Task: estimate the PET-MAD-S 1.6 (machine-learned potential) result for hafnium vanadium arsenide (Hf₆VAs₂) (#189).
Answer: Voigt–Reuss–Hill shear modulus 61.88 GPa, VRH-averaged elastic modulus E 159.7 GPa, elastic modulus C11 205.2 GPa, elastic modulus C12 103.3 GPa, elastic modulus C13 92.28 GPa and elastic modulus C33 164.7 GPa

Task: estimate the SevenNet-l3i5 (machine-learned potential) result for gallium chromium aluminum oxide (Ga₂CrAlO₆) (#146).
Answer: Voigt–Reuss–Hill shear modulus 95.88 GPa, VRH-averaged elastic modulus E 248.6 GPa, elastic modulus C11 355.5 GPa, elastic modulus C12 157.0 GPa, elastic modulus C13 122.4 GPa and elastic modulus C33 322.4 GPa

Task: estimate the DFT (PBEsol) result for barium hafnium titanium oxide (Ba₃HfTi₂O₉) (#38).
Answer: Voigt–Reuss–Hill shear modulus 90.59 GPa, VRH-averaged elastic modulus E 223.4 GPa and isotropic Poisson ratio (VRH) 0.233

Task: estimate the PET-OMat-S+D3(BJ) (machine-learned potential) result for Cs2PdH2 (Pnnm).
Answer: Voigt–Reuss–Hill shear modulus 3.60 GPa, VRH-averaged elastic modulus E 9.78 GPa, isotropic Poisson ratio (VRH) 0.359, aggregate compressional wave velocity V_P 2.048 km s⁻¹, polycrystalline shear wave velocity 0.960 km s⁻¹ and θ_D from elastic constants 101.5 K

Task: estimate the MACE-MPA-0 (machine-learned potential) result for Sr₄BiSbO (#63).
Answer: Voigt–Reuss–Hill shear modulus 25.87 GPa, VRH-averaged elastic modulus E 63.91 GPa, maximum zone-centre vibrational frequency of the computational cell 344.1 1/cm, alloy formation enthalpy from the I4/mmm parent compounds Sr₄Bi₂O and Sr₄Sb₂O 4.522 meV/atom, isotropic Poisson ratio (VRH) 0.235 and aggregate compressional wave velocity V_P 3.774 km s⁻¹

Task: estimate the PET-OMat-S (machine-learned potential) result for the Sr-Zn-In-Sn compound SrZnIn₂Sn (#107).
Answer: Voigt–Reuss–Hill shear modulus 11.05 GPa, VRH-averaged elastic modulus E 30.19 GPa, elastic modulus C11 43.62 GPa, elastic modulus C12 33.53 GPa, elastic modulus C13 31.37 GPa and elastic modulus C33 60.85 GPa

Q: What does MACE-MPA-0 (machine-learned potential) give for VIr5 (Cmmm)?
A: The Voigt–Reuss–Hill shear modulus is 210.8 GPa, the VRH-averaged elastic modulus E is 532.4 GPa, the isotropic Poisson ratio (VRH) is 0.263, the aggregate compressional wave velocity V_P is 5.778 km s⁻¹, the polycrystalline shear wave velocity is 3.277 km s⁻¹ and the θ_D from elastic constants is 447.3 K.

Q: What does SevenNet-0 (machine-learned potential) give for strontium nickel palladium selenide (Sr₄Ni₃PdSe₈) (#12) (remark: doubtful: it relaxed to a cell whose proportions differ from the given one's by over 8%)?
A: The Voigt–Reuss–Hill shear modulus is 12.33 GPa, the VRH-averaged elastic modulus E is 32.74 GPa, the maximum zone-centre vibrational frequency of the computational cell is 237.7 1/cm, the alloy formation enthalpy from the Cmcm parent compounds SrPdSe₂ and SrNiSe₂ is 0.057 meV/atom, the isotropic Poisson ratio (VRH) is 0.328 and the aggregate compressional wave velocity V_P is 3.067 km s⁻¹.